We ran transition-state theory on rev-vdW-DF2//r2SCAN+rVV10 on the reaction ZrCp(NMe2)3 → Zr(C5H5)(NMe2)2* + NMe2* (ZrCp(NMe2)3 = (cyclopentadienyl)tris(dimethylamido)zirconium) on non-crystalline HfO2 with 6.7 surface OH groups per square nanometer (lateral cell area 1.19 nm², under 10 Pa of gas) (remark: this method missed its lab check on sticking probabilities; a lower path may exist; includes a rearrangement of the surface; one patch of a glass that a learned potential made; the product can fall back, so it assumes a further step that takes 1 s; the saddle may be that of another motion; with estimated vibrations) and found that its log10 of the site-normalised net rate (s⁻¹) at 150 °C, parallel reactions not considered is -17.8, its log10 of the site-normalised net rate (s⁻¹) at 250 °C, parallel reactions not considered is -18.0, its log10 of the site-normalised net rate (s⁻¹) at 350 °C, parallel reactions not considered is -18.0 and its log10 of the site-normalised net rate (s⁻¹) at 450 °C, parallel reactions not considered is -18.1. We ran r2SCAN on a freestanding 0.45 nm (100) film of RuAl (space group Pm-3m) (3 atomic planes, both outermost planes Al, [010] transport at 300 K, from projections onto atom-centered spheres) (remark: magnetic here, unlike the bulk, perhaps spuriously) and found that its fraction of the ballistic conductance carried by layer 1 from the top (Al) is 14.6 % and its fraction of the ballistic conductance carried by layer 2 from the top (Ru) is 70.8 %. When the 1/2⟨110⟩{001} edge dislocation in Si (space group Fd-3m) (Burgers vector 1/2⟨110⟩, line along ⟨110⟩, glide plane (001), core structure: 5/7 ring, dipole array with cores 19 Å apart) is calculated with r2SCAN (remark: not checked against measurements; the crystal between the cell's cores is strongly sheared), the minimum bond angle at the core is 96 °, the max. bond angle in the core region is 129 °, the (ΔV/V_bulk)_min of the atomic Voronoi cells at the core is -10.9 % and the most positive relative deviation of a core atom's Voronoi cell volume from its bulk value is 20.7 %. We ran vdW-DF2 on MoCl5 adsorbed on Ru(0001), with a quarter layer of O in hcp hollows (2×2) (coverage 0.99 per nm², reacted: split into MoCl4 (on Ru) and Cl (on Ru), 1 Mo-Cl bond opened) (remark: not checked against measurements; other products may be lower) and found that its reactive adsorption energy relative to the gas-phase molecule (negative = exothermic) is -3.05 eV. When single Au atom on Se-deficient freestanding monolayer GaSe, one Se atom removed from the top surface (landing site for approach from below) is calculated with r2SCAN+rVV10, the QTAIM charge of Au is -0.10 e, the site-projected moment of Au (Hirshfeld scheme) is 0.55 Bohr magnetons, the net magnetic moment (spin) is 1 Bohr magnetons and the d_min(Au–Se) is 2.79 Å. When HMe-amd adsorbed on Si-terminated MnP-type RhSi(011) (axes b < a < c) (HMe-amd: N,N'-dimethylacetamidine) is calculated with RPBE//rev-vdW-DF2 (remark: the same calculation in rev-vdW-DF2 missed its lab check on binding energies), the Gibbs free energy change on adsorption (harmonic) at 200 °C and 10 Pa is 0.33 eV, the Gibbs free energy change on adsorption (harmonic) at 300 °C and 10 Pa is 0.61 eV and the Gibbs free energy change on adsorption (harmonic) at 400 °C and 10 Pa is 0.88 eV. When an extra Li atom in amorphous Si4O5N2 (charge +1, mean over cells) is calculated with r2SCAN (remark: a learned potential made the glass), the Bader charge of Li at the transition state of migration is 0.92 e, the net spin moment at the migration saddle point is 0 Bohr magnetons, the first-neighbor distance of Li at the saddle point for migration is 1.96 Å and the host strain energy at the saddle point of the hop is 0.54 eV. When the Cu–Pd pair (neutral atoms, isolated) (lowest potential curve found, separated-atom asymptote set to zero) is calculated with scalar-relativistic r2SCAN (remark: not checked against measurements), the pair potential V(r) at r = 1.3 Å is 31.79 eV, the pair potential V(r) at r = 1.4 Å is 19.01 eV, the pair potential V(r) at r = 1.5 Å is 10.87 eV, the pair potential V(r) at r = 1.6 Å is 5.727 eV, the pair potential V(r) at r = 1.8 Å is 0.491 eV and the pair potential V(r) at r = 2 Å is -1.409 eV. When a Ga atom (with a share of the trapped electrons; neighbours O at 1.85, 1.91 and 1.95 Å; nearest metal Ga at 2.37 Å; 1.92 Å from the defect) at an O vacancy (charge 0; the missing O was bonded to 3 Ga; nearest metals Ga at 1.7 Å, Ga at 1.9 Å, Ga at 2.4 Å, Ga at 2.8 Å and Zn at 3.3 Å) in a-InGaZnO4 obtained at a quenching rate of 3 K ps⁻¹ is calculated with HSE06 on r2SCAN geometries (remark: such values missed their lab check; a learned potential made the glass), the ⁷¹Ga QCC (C_Q) is -35.0 MHz and the asymmetry parameter η of the electric field gradient tensor is 0.24. When AlF3 adsorbed on the Mo (321) facet is calculated with r2SCAN+rVV10//rev-vdW-DF2 (remark: the same calculation in rev-vdW-DF2 missed its lab check on binding energies), the Gibbs free energy change on adsorption (harmonic) at 200 °C and 10 Pa is -1.85 eV, the Gibbs free energy change on adsorption (harmonic) at 300 °C and 10 Pa is -1.60 eV and the Gibbs free energy change on adsorption (harmonic) at 400 °C and 10 Pa is -1.36 eV. When the TS for H penetration into the Co/Si-terminated CoSi(100) surface (hydrogen coverage 1.3 nm⁻², connecting the most favorable sites at most 2.15 Å and 2.15–4.3 Å beneath the surface) is calculated with rev-vdW-DF2, the lower frequency of the two H modes orthogonal to the reaction coordinate in a rigid host is 1333 cm^-1 and the higher of the two H vibrational frequencies perpendicular to the path (host atoms fixed) is 2035 cm^-1. When Ir on Si's site in alpha-quartz SiO2 (space group P3221) (net spin 0 μB at charge +1 and 1 μB at charge 0, in a metastable form at charge 0) is calculated with DD-r2SCAN, the ΔQ (+1/0) is 4.27 amu^½ Å and the largest atomic displacement between the +1 and 0 charge states is 0.35 Å. When the bond scission of adsorbed BH2Cl that gives BH2* and Cl* on cobalt (0001) is calculated with r2SCAN+rVV10//rev-vdW-DF2 (remark: the same calculation in rev-vdW-DF2 missed its lab check), the forward barrier Ea,fwd, referenced to the adsorbed reactant is 0.23 eV and the ETS relative to the gas-phase reactant is -1.97 eV. When substitutional niobium on the zirconium sublattice of an unsupported β-ZrNCl monolayer is calculated with rev-vdW-DF2, the most stable charge state for EF at midgap is 1 e. When the mean spectrum of 32 random O atoms in amorphous In-Ga-Zn oxide (In:Ga:Zn = 3:1:2) (defect-free, 1 eV broadening, energy scale calibrated to ZnO's measured peak) is calculated with LAK with a full core hole on r2SCAN geometries (remark: such values missed their lab check; a learned potential made the glass), the O K-edge XANES onset energy at σ = 0.25 Mb is 531.63 eV, the normalized first moment of the O K-edge XAS spectrum over 528–548 eV is 538.41 eV and the energy of the sole O K-edge XANES peak is 533.9 eV. We ran harmonic transition-state theory on optB88-vdW//rev-vdW-DF2 on CNH(a) → NH(a) + C(a), CoSi2(111), Si termination (remark: the same calculation in rev-vdW-DF2 missed its lab check on barriers; the surface itself rearranges) and found that its log10 of the rate constant of the forward reaction in s⁻¹ at 200 °C is -5.3, its log10 of the rate constant of the forward reaction in s⁻¹ at 300 °C is -2.5, its log10 of the rate constant of the forward reaction in s⁻¹ at 400 °C is -0.5 and its lg(k_rev/s⁻¹) at 300 °C, site-normalised, unit coverages is 7.7. When wurtzite AlN co-doped with Be (16.7% of cation sites) and Si (16.7% of cation sites) (relaxed lattice parameters and positions (zero stress), one Al32Be8Si8N48 SQS, no configurational averaging) is calculated with r2SCAN+rVV10, the crystal volume per cation-sublattice site is 19.47 Å³, the c/a is 1.603 and the mean wurtzite internal parameter u is 0.3804. When S on Cu's site at the intrinsic stacking fault on (111) in Cu (space group Fm-3m) is calculated with r2SCAN (remark: not checked against measurements), the segregation energy at the site closest to the fault plane (negative = bound) is -0.145 eV. When Pd7P3 (space group R-3) (cell and coordinates from the r²SCAN meta-GGA) is calculated with r2SCAN + SOC + Boltzmann transport with a constant mean free path (remark: not checked against measurements), the transverse ordinary magnetoresistance Δρ/ρ0 (three-axis mean, B × mean free path = 100 T·nm) is 2.7 %, the transverse ordinary magnetoresistance Δρ/ρ0 (three-axis mean, B × mean free path = 1000 T·nm) is 66 %, the orbital LMR at B × MFP = 100 T nm (mean of three axes) is 1.5 % and the orbital LMR at B × MFP = 1000 T nm (mean of three axes) is 29 %. When the electron-capture-induced dissociation of vapor-phase Si(OSiH3) into SiH3O and Si⁻ is calculated with PBE0-D3(BJ)//ωB97X-D3(BJ) (remark: not checked against measurements), the thermochemical threshold Eth(0 K) is 3.62 eV. When an O atom (bonded to 1 In, 2 Ga and 1 Zn; 3.31 Å from the defect) at interstitial H (charge -1; as a hydroxyl; nearest metals Ga at 2.3 Å, In at 2.4 Å, In at 2.4 Å, Zn at 2.5 Å and Ga at 2.5 Å) in amorphous indium gallium zinc oxide with an atomic ratio of In:Ga:Zn = 2:2:1 is calculated with HSE06 on r2SCAN geometries (remark: such values missed their lab check; a learned potential made the glass; it may ionize in a larger cell; metals trap two of the electrons, and in HSE06 such forms are almost never as stable as charge +1), the ¹⁷O NMR quadrupolar coupling parameter C_Q is -2.37 MHz. We ran transition-state theory on rev-vdW-DF2//r2SCAN+rVV10 on the reaction [C2H3O2]* + Mo(cht)(CO)3 → [C2H3O2]Mo(cht)(CO)2* + CO (Mo(cht)(CO)3 = tricarbonyl(cycloheptatriene)molybdenum) at a full inhibitor layer of acetic acid (bound by AcOH → C2H3O2* + ½ H2; 5.6 per nm²) on bare TiN(100) surface (lateral cell area 1.78 nm², under 10 Pa of gas) (remark: not checked against measurements; from a constrained structure, not a true saddle; with estimated vibrations) and found that its log10 of the rate constant from the adsorbed state in s⁻¹ at 250 °C is -33.8. We ran r2SCAN on HfIrGe (space group Pnma) (r²SCAN geometry, b < a < c setting) and found that its a-axis ρ₀λ figure of merit in the constant-mean-free-path approximation is 23.0 ×10⁻¹⁶ Ω m², its ρλ along the b axis at constant λ is 20.2 ×10⁻¹⁶ Ω m², its product of bulk resistivity and electron mean free path for current along c, with constant mean free path is 15.0 ×10⁻¹⁶ Ω m² and its ρ0λ from the directionally averaged conductivity in the constant-mean-free-path approximation is 18.8 ×10⁻¹⁶ Ω m². We ran RPBE//rev-vdW-DF2 on CHNH adsorbed on the Ir (111) facet (remark: the same calculation in rev-vdW-DF2 missed its lab check) and found that its formation energy taking CH4(g), NH3(g) and H2(g) as reference states is 1.62 eV.